Computed values

| Formula | Space group | System | Functional | Remark | Result |
|---|---|---|---|---|---|
| B2 CdGd | - | lattice parameters set to CaCd values | DFT-PBE | - | largest local magnetic moment (spin contribution) 7.146 μB |
| In2PSb | P3m1 | - | DFT-PBE | - | compression modulus 45 GPa |
| PbSiAs2 | - | 2D sheet | DFT-PBE | doubtful | E_vac − E_VBM 3.78 eV |
| monoclinic PdNiSi2 | P21/m, no. 11 | - | DFT-PBE | - | density of states within about 0.2 eV of the Fermi energy 0.325 states/eV per atom |